DFT results

With r2SCAN+U+rVV10, we obtain for RbKMn2Br6 (C2/c, #15) a magnetic moment per atom of 0.00 μB/atom. With r²SCAN, we obtain for Y6SnS5 (C2/m, #12) an elastic modulus c11 of 153 GPa, an elastic modulus c12 of 45.0 GPa, an elastic modulus c13 of 63.5 GPa, an elastic modulus c22 of 153 GPa, an elastic modulus c23 of 62.8 GPa and an elastic modulus c33 of 135 GPa. With r²SCAN, we obtain for Nb6P2N (C2/m, #12) a ρλ along the worst axis of 16.8 ×10⁻¹⁶ Ω m². With r²SCAN, we obtain for Ag4SbS4 (Cmcm, #63) a mean Ag Bader volume of 21.0 Å³, a mean Sb Bader volume of 23.0 Å³ and a mean S Bader volume of 25.0 Å³. Calculations on MoNi2Pt6 (C2/m, #12) with r²SCAN yield an enthalpy of formation of -0.17 eV/atom. Calculations on Ba4PdAg2 (C2/m, #12) with r²SCAN yield an electronic DOS at the Fermi energy of 0.60 per eV per atom. Calculations on C14H18I2N2P2 (P21) with r2SCAN+rVV10 yield a first-neighbor distance r(C–H) of 1.08 Å, a closest C–C contact distance of 1.37 Å, a first-neighbor distance r(C–N) of 1.46 Å, a first-neighbor distance r(P–N) of 1.63 Å, a first-neighbor distance r(C–P) of 1.78 Å and a first-neighbor distance r(P–I) of 2.55 Å. Calculations on CN3SO2F3 (P21/c, #14) with r2SCAN+rVV10 yield a CBM effective mass of 9.50 m_0. Calculations on La2IrAu (R-3m, #166) with r²SCAN yield a reflection dip wavelength λ_dip of 490 nm and a reflectivity at the dip of 37 %. Calculations on C10H6Cl6CuN2 (C2/c, #15) with HSE yield a calculated E_gap of 3.21 eV. With r²SCAN, we obtain for ScHfAg4 (P4/mmm, #123) a N(EF) including spin-orbit coupling of 0.28 per eV per atom. Calculations on ScTe2 (Cmcm, #63) with r2SCAN+rVV10 yield a first-neighbor distance r(Sc–Te) of 2.87 Å.